compound, symmetry, measured, functional, result
trigonal LaSbBr₆, "P3, no. 143", -, r2SCAN, density 4.44 g/cm³; energy above competing phases 32 meV/atom; cohesive energy 3.27 eV/atom
cubic FeRuAl₂, "Fm3̄m, no. 225", -, LDA, density 7.21 g/cm³; states at Fermi level 0.91 per eV per atom
monoclinic LiRhF₄, "P2₁/c, no. 14", -, r2SCAN+rVV10, density 4.80 g/cm³; energy above competing phases 11 meV/atom; cohesive energy 4.12 eV/atom
orthorhombic BaO₂, "Cmcm, no. 63", "BaO2 (tetragonal, I4/mmm): density = 5.43 g/cm³", r2SCAN+rVV10, density 5.68 g/cm³; energy above competing phases 70 meV/atom; cohesive energy 4.74 eV/atom
rhombohedral MgAl₂S₄, "R3̄m, no. 166", -, r2SCAN+rVV10, density 2.39 g/cm³; cohesive energy 4.46 eV/atom
orthorhombic La₂YGe₆, "Pmm2, no. 25", -, r2SCAN, density 6.38 g/cm³; energy above competing phases 71 meV/atom; cohesive energy 4.58 eV/atom; states at Fermi level 0.36 per eV per atom
cubic Tl₄MnBr₆, "Im3̄m, no. 229", -, r2SCAN+U+rVV10, density 5.63 g/cm³; energy above competing phases 84 meV/atom
BaSb2O4, Pccn, -, r2SCAN+rVV10, density 6.02 g/cm³; energy above competing phases 60 meV/atom; cohesive energy 4.71 eV/atom
tetragonal MgP₂N₄, "I4̄, no. 82", -, r2SCAN, density 3.13 g/cm³; cohesive energy 4.80 eV/atom
LaSc2S4, Cmcm, -, r2SCAN+rVV10, density 4.03 g/cm³; cohesive energy 5.92 eV/atom; states at Fermi level 0.33 per eV per atom
tetragonal Rb₂CuMnCl₆, "I4/mmm, no. 139", -, PBE, density 3.14 g/cm³; cohesive energy 3.10 eV/atom
rhombohedral Co₇O₁₂, "R3̄, no. 148", -, r2SCAN+rVV10, density 6.34 g/cm³; energy above competing phases 41 meV/atom; cohesive energy 4.89 eV/atom; states at Fermi level 0.05 per eV per atom